Simulation summary

| Crystal | Symmetry | Case | Theory | Remark | Result |
|---|---|---|---|---|---|
| tetragonal Co4Ga3Ge(110) surface | P4/mmm | film 8.0 angstroms in thickness | LDA | - | magnetic moment per atom 0.00 μB per atom |
| monoclinic CsHF | C2/m | neutral cesium-site vacancy, 24 atoms per supercell | PBEsol | - | net magnetic moment of the simulation cell (spin only) 1 μB; maximum spin magnetic moment on a single atom 0.080 μB |
| IrBiSe | P213 | - | PET-OMAD-S+D3(BJ) (machine-learned potential) | - | formation energy from the elements -0.30 eV/atom |
| monoclinic Ti2Mo6Al(100) surface | C2/m | film 12.1 angstroms in thickness | r2SCAN | - | work function 3.48 eV |
| tetragonal Ta2MnFe | P4/mmm | - | MACE-MPA-0 (machine-learned potential) | - | compression modulus 242 GPa |
| LaTaO4 | C2/c | - | r2SCAN | - | ρ_calc 7.687 g/cc; mean distance to the closest neighbouring atom 1.988 Å; cell parameter a 7.249 Å; lattice parameter b 11.47 Å; c 5.157 Å; β (conventional cell) 129.3 ° |
| BaGa3Al | - | (100)-oriented slab, around 11 Å in thickness | HSE06 | doubtful | average DOS within approximately ±0.2 eV of the Fermi level 0.401 states/eV per atom |
| B2 IrAl | Pm-3m | gold incorporated on the aluminum sublattice, 1/16 substitution | MACE-MPA-0 (machine-learned potential) | - | substitutional energy 3.36 eV |
| monoclinic Li3Ba2NbN4 | C2/c | - | HSE06 | - | formation energy from the elements -0.91 eV/atom |
| Ti2WRh | P4/mmm | - | HSE03 | - | average DOS within approximately ±0.2 eV of the Fermi level 0.484 states/eV per atom; average vF 4.827 10⁵ m/s |
| cubic ScZr6N8 | Fm-3m | neutral native nitrogen interstitial, 30-atom host supercell, chemical potentials taken from the elemental phases | r2SCAN | - | formation energy 3.23 eV |
| orthorhombic NiTi2O5(001) surface | Cmcm | film 14.8 angstroms in thickness | EV93 | - | ionization energy 4.08 eV |
| tetragonal Sc2TaRh9 | P4/mmm | neutral rhodium-site vacancy (site 1 of 4), 48 atoms per supercell | r2SCAN | - | average outward breathing displacement of the defect's nearest neighbours -0.046 Å; maximum host-atom displacement Δr_max 0.061 Å |
| orthorhombic Cs2RbOCl | Cmcm | nitrogen incorporated on the oxygen sublattice, 1/6 substitution | r2SCAN | doubtful | maximum spin magnetic moment on a single atom 0.942 μB |
| CuAu-type NbIr | - | cadmium incorporated on the iridium sublattice, 1/16 substitution | TM | doubtful: it includes the strain energy of another functional's geometry | substitutional energy 1.53 eV |
| NaCl-type LaS | - | - | rev-vdW-DF2 | - | average DOS within approximately ±0.4 eV of the Fermi level 0.534 states/eV per atom |